At the LDA on r2SCAN+rVV10 geometries level, a Pca2_1 HfO2 (010) slab in vacuum (6 cation layers) (polar axis c, 2×1 cell, bare, doped with 1 Al for Hf and 1 interstitial H per 53 Å² cell, dopants in the middle layers) (remark: not checked against measurements) shows an energy to incorporate Al from α-Al₂O₃ and H2O while expelling monoclinic HfO2 of 0.197 eV per Al.